formula  space group  system  theory  remark  ionization potential [eV]
GeSi2As3  C2/m  (20-1) surface, ending in As over 2 As, from the bulk band edges  r²SCAN+rVV10  -  5.0
Sr4Hf3SnO12  P-1  (100) surface, ending in 2 O over O and Sr2Hf2, from the bulk band edges  r2SCAN  -  6.4
BaSr<sub>3</sub>Ti<sub>4</sub>O<sub>12</sub>  P4/mmm  (100) surface plane, outermost layer BaSr<sub>3</sub>O<sub>4</sub>, subsurface Ti<sub>4</sub>O<sub>8</sub>, from the bulk band edges  r2SCAN  -  3.5
Ba<sub>3</sub>Y<sub>2</sub>WO<sub>9</sub>  P-3m1  (10-10) surface plane, outermost layer a half layer of O, subsurface BaY, from the bulk band edges  HSE06  -  6.6
stannite Cu<sub>2</sub>CdSnTe<sub>4</sub>  -  (101) surface plane, outermost layer a half layer of Cd, subsurface Te, from the bulk band edges  r²SCAN+rVV10  -  4.8
Ga2Se5  C2/m  (10-1) surface, ending in half a plane of Se over Se and Se, from the bulk band edges  r²SCAN+rVV10  -  5.5
CuNbF<sub>6</sub>  Fm-3m  (110) surface plane, outermost layer 2 F, subsurface CuNbF<sub>2</sub>, from the bulk band edges  r2SCAN  -  5.1
Mn<sub>2</sub>TiO<sub>4</sub>  P4<sub>3</sub>22  (100) surface plane, outermost layer a half layer of O, subsurface Mn<sub>3</sub>Ti, from the bulk band edges  HSE06  -  5.7
BaPdWO<sub>6</sub>  P312  (11-20) surface plane, outermost layer O, subsurface O, from the bulk band edges  r2SCAN  -  6.7
Be2TeSe  P-4m2  (100) surface, ending in BeTe over BeSe, from the bulk band edges  HSE06  -  6.0
huntite-type YSc<sub>3</sub>(BO<sub>3</sub>)<sub>4</sub>  -  (10-11) surface plane, outermost layer 2 O, subsurface Sc, from the bulk band edges  HSE06  -  8.1
NaNdS<sub>2</sub>  R-3m  (0001) surface plane, outermost layer a half layer of Na, subsurface S, from the bulk band edges  HSE06  4f levels left out  4.2